Calculated properties

Crystal & Space group & Case & Method & DOS near E$_{F}$ (about ±0.2 eV) [states/eV per atom] \\
\hline
LuNi$_{2}$Si$_{2}$ & I4/mmm & same cell size and shape as LuPt$_{2}$Si$_{2}$ & PBEsol & 0.651 \\